[r²SCAN+SOC] Mg2HfPd9 in P4/mmm, Zn substituting for Mg, 1 in 4: ΔE_sub = 0.58 eV
[WC] PtSTe in P2₁/m, #11, neutral sulfur on the platinum site (S_Pt), 24-atom cell, from the pure elements: formation energy = 1.16 eV
[PBEsol] Ge7S2Se2Te3 in Cm, Sn substituting for Ge (site 6 of 7), 1 in 28: ΔE_sub = -0.27 eV
[mBEEF] CuSbTe in P213, I substituting for Te, 1 in 8: DOS within ~0.4 eV of EF = 0.523 states/eV per atom
[r²SCAN] CuAu₂Pd₅ in I4/mmm, #139, neutral copper-site vacancy (V_Cu), 32-atom cell, from the pure elements: formation energy = 1.16 eV
[PBEsol] ordered Sn₀.₅Ge₀.₅S₀.₂₅Te₀.₇₅ in Cm, #8: strong-absorption edge at α = 10 × 10⁴ cm⁻¹ = 0.760 eV, R at 589 nm = 73.61 %, real refractive index (589 nm) = 3.824, imaginary part of the refractive index at 589 nm = 5.889, real refractive index (193 nm) = 1.044, imaginary part of the refractive index at 193 nm = 1.952
[r²SCAN] CoGdB₂ in Cc, #9: E_f = -0.29 eV atom⁻¹
[r²SCAN] CaLi₂I₄ in C2/m, #12: atomic volume = 37.0 A^3/atom